First-principles data

Compound; Functional; Result
CH3CH2CH2C adsorbed on Al/Sc-terminated Al3Sc(111); rev-vdW-DF2; "Bader charge on the adsorbate (net) -1.81 e; change in work function due to adsorption of one adsorbate per 1.16 nm² -0.19 eV; highest harmonic vibrational frequency of the adsorbate 3010 1/cm"
adsorbed Al(N(CH3)2)(CH3) on γ-TiAl(110) with Al termination; rev-vdW-DF2; "Bader charge on the adsorbate (net) -0.47 e; change in work function due to adsorption of one adsorbate per 1.37 nm² -0.33 eV; highest harmonic vibrational frequency of the adsorbate 2992 1/cm"
CH3C(C)CH2* on Al/Ni-terminated NiAl(110); rev-vdW-DF2; "Bader charge on the adsorbate (net) -1.34 e; change in work function due to adsorption of one adsorbate per 0.94 nm² -0.68 eV; highest harmonic vibrational frequency of the adsorbate 3061 1/cm"
MoO2(C2H5)Cl(ads) on Mo(110); rev-vdW-DF2; "Bader charge on the adsorbate (net) -2.37 e; change in work function due to adsorption of one adsorbate per 1.12 nm² -0.58 eV; highest harmonic vibrational frequency of the adsorbate 2985 1/cm"